DFT results

compound; space group; theory; work function [eV]
CaPd2Ga2 (111); No. 70; r²SCAN; 3.1